RPBE//r²SCAN+rVV10 gives the reaction 1/2 H2(g) → H(surface) on (11-20) face of 4H-SiC, initially bare, after uptake of 11.2 H per square nanometre (1.07 nm² supercell) (remark: r2SCAN+rVV10 missed its lab check on metals) an average reaction energy from zero to this coverage of -1.10 eV and a coverage-averaged reaction energy, 7.5 nm⁻² → this coverage of -1.11 eV.
(RPA+rSE)@PBEsol//r²SCAN+rVV10 predicts that the reaction HCl(g) → HCl(surface, split or whole) on rearranged form of hydroxylated tetragonal SrTiO3(001), SrO-ended, with OH that bridge two Sr and lattice OH, after adsorbing 1.7 HCl per nm² (1.21 nm² cell) (remark: not checked against measurements; a rebuilt layer, which a real surface needn't reach; rSE may overbind here) has an average reaction energy from zero to this coverage of -1.89 eV.